Computed values

Q: What does r²SCAN give for monoclinic Ca$_2$PdRuO$_6$ [C2/m]?
A: The volume is 11.6 Å³/atom.

Task: estimate the r²SCAN result for HoCo3Cu2 [P6/mmm].
Answer: mean Bader basin volume (Ho) 15.2 Å³, mean Bader basin volume (Co) 14.0 Å³ and mean Bader basin volume (Cu) 13.1 Å³

Task: estimate the r²SCAN result for Ni5GaAl2 [Cmmm].
Answer: colour CIELAB (L*) 81, colour CIELAB (a*) -1, colour CIELAB (b*) 12 and colour CIELAB (C*) 12

Q: What does r²SCAN+rVV10 give for UHg2Rb2Br6 [No. 12]?
A: The sizes of spin moments (with spin-orbit coupling, U) is 1.83 μB.

Task: estimate the r²SCAN result for Y4Cu2ZnAl [R-3m].
Answer: mean Bader charge (Y) 1.49 e, mean Bader charge (Cu) -1.39 e, mean Bader charge (Zn) -1.66 e and mean Bader charge (Al) -1.55 e

Q: What does r²SCAN+U+rVV10 shifted to the HSE06 gap give for trigonal CsPmMnBr$_6$ [P312] (remark: 4f levels left out)?
A: The onset of direct absorption at 1 per μm is 4.81 eV, the calculated onset above band gap is 0.15 eV, the onset of direct absorption at 10 per μm is 5.55 eV, the direct absorption at 589 nm is 0.00 per μm and the efficiency of an ideal solar cell 0.5 μm thick by direct absorption is 0.0 %.

Q: What does r²SCAN give for cubic TiFeRuAl [F-43m]?
A: The formation energy is -0.55 eV/atom.

Task: estimate the r²SCAN result for monoclinic BaMo$_2$H$_8$ [Cm].
Answer: quadrupole coupling size (Mo) 5.95 MHz and highest NQR line (Mo) 1.63 MHz